Simulation summary

When 2H-CuInO2 (space group P63/mmc) is calculated with PBEsol (remark: doubtful), the reciprocal of the direction-averaged inverse hole effective mass is 2.672 m0.
When antifluorite sodium telluride (-2.4% biaxial strain in the (001) plane, other dimensions held) is calculated with PBE, the reciprocal of the direction-averaged inverse hole effective mass is 0.639 m0, the strain energy is 5.604 meV/atom and the avg. in-plane stress (+ = tension) is -1.191 GPa.
We ran PBEsol on copper(I) chloride (space group F4̄3m) (on the lattice of CuBr) (remark: doubtful: the gap is so narrow that the bands may be inverted) and found that its reciprocal of the direction-averaged inverse hole effective mass is 0.619 m0. Experimentally, unstrained CuCl (F-43m) has a hole mass of 2.01 m_e (from emission band temperature shift, exciton-electron collision emission).
When zinc-blende boron nitride (-1% biaxial strain in the (111) plane) is calculated with non-SCC DFTB (tight binding), the reciprocal of the direction-averaged inverse hole effective mass is 0.632 m0, the strain energy is 3.001 meV/atom and the avg. in-plane stress (+ = tension) is -7.805 GPa.
When Nowotny–Juza LiMgAs is calculated with PBEsol, the reciprocal of the direction-averaged inverse hole effective mass is 0.275 m0.
We ran LDA on antifluorite rubidium selenide (space group Fm3̄m) (-2.25% biaxial strain in the (001) plane) (remark: doubtful) and found that its reciprocal of the direction-averaged inverse hole effective mass is 2.087 m0.
We ran TPSS on copper(I) oxide (space group Pn3̄m) (at 16 GPa) and found that its reciprocal of the direction-averaged inverse hole effective mass is 0.269 m0. Measurements on Cu2O (Pn-3m) at ambient pressure find a hole mass of 0.58 m_e (cyclotron resonance).
We ran PBEsol on wurtzite BAs (space group P63mc) and found that its reciprocal of the direction-averaged inverse hole effective mass is 0.296 m0, its GH is 129.7 GPa, its VRH-averaged elastic modulus E is 297.9 GPa, its elastic stiffness constant C11 is 332.4 GPa and its elastic stiffness constant C12 is 59.23 GPa. Experimentally, BAs (cubic, F-43m) has a shear modulus of 128 GPa and a Young's modulus of 388 GPa (single crystal).
When B3 beryllium sulfide is calculated with LDA, the reciprocal of the direction-averaged inverse hole effective mass is 0.446 m0.
We ran PBE on cubic rubidium sulfide (remark: doubtful) and found that its reciprocal of the direction-averaged inverse hole effective mass is 2.805 m0.
When Ca₂AsBr (space group R3̄m) is calculated with PBEsol+D3, the reciprocal of the direction-averaged inverse hole effective mass is 0.538 m0, the GH is 24.94 GPa, the VRH-averaged elastic modulus E is 62.04 GPa, the elastic stiffness constant C11 is 78.43 GPa and the elastic stiffness constant C12 is 23.29 GPa.
When indium phosphide (-0.75% biaxial strain in the (001) plane) is calculated with vdW-DF-C09, the reciprocal of the direction-averaged inverse hole effective mass is 0.101 m0, the strain energy is 0.797 meV/atom and the avg. in-plane stress (+ = tension) is -0.668 GPa. As measured, unstrained InP (zincblende, F-43m) has a hole mass of 0.6 m_e.
We ran r²SCAN on wurtzite cadmium sulphide (space group P6₃mc) (at 1.5 GPa) and found that its reciprocal of the direction-averaged inverse hole effective mass is 0.383 m0. In the lab, CdS (P63mc) at ambient pressure shows a hole mass of 0.8 m_e (density-of-states).
When zinc germanium nitride (space group R3̄m) (-2.4% biaxial strain in the (0001) plane) is calculated with mBJ (remark: doubtful), the reciprocal of the direction-averaged inverse hole effective mass is 0.691 m0.
We ran PBEsol on CdHgS₂ (space group P4̄m2) (remark: doubtful: the gap is so narrow that the bands may be inverted) and found that its reciprocal of the direction-averaged inverse hole effective mass is 0.080 m0.
When aluminum nitride (-1.5% uniaxial strain along [1-100]) is calculated with PBEsol, the reciprocal of the direction-averaged inverse hole effective mass is 0.702 m0, the strain energy is 2.380 meV/atom and the uniaxial stress (+ tensile, − compressive) is -4.740 GPa.
When CaZn₂P₂ (space group P3̄m1) is calculated with PBEsol+D3(BJ), the reciprocal of the direction-averaged inverse hole effective mass is 0.216 m0.
When Zr₂N₂S (space group P3̄m1) is calculated with PBEsol, the reciprocal of the direction-averaged inverse hole effective mass is 0.413 m0, the GH is 84.44 GPa, the VRH-averaged elastic modulus E is 217.4 GPa, the elastic stiffness constant C11 is 288.2 GPa and the elastic stiffness constant C12 is 146.9 GPa.
When K2Te (space group Fm-3m) (+1% uniaxial strain along [001]) is calculated with PBEsol (remark: doubtful), the reciprocal of the direction-averaged inverse hole effective mass is 6.177 m0.
We ran rSCAN on zinc-blende BeSe (space group F-43m) and found that its reciprocal of the direction-averaged inverse hole effective mass is 0.368 m0.
We ran PBEsol on calcium cyanamide (space group R3̄m) and found that its reciprocal of the direction-averaged inverse hole effective mass is 0.821 m0.
We ran PW91 on cadmium telluride (+3.6% biaxial strain in the (001) plane) and found that its reciprocal of the direction-averaged inverse hole effective mass is 0.121 m0. Measurements on unstrained CdTe (F-43m) find a hole mass of 0.72 m_e.
We ran r2SCAN+rVV10 on Cd2STe (space group P-4m2) and found that its reciprocal of the direction-averaged inverse hole effective mass is 0.240 m0.
We ran PBEsol on K₄HCl₃ (space group Pm3̄m) and found that its reciprocal of the direction-averaged inverse hole effective mass is 4.067 m0, its GH is 10.27 GPa, its VRH-averaged elastic modulus E is 25.98 GPa, its highest zone-center phonon frequency of the computed cell is 376.9 cm^-1, its ΔH_mix relative to KCl (Fm3̄m) and KH (Fm3̄m) is 19.40 meV/atom and its VRH Poisson's ratio is 0.265.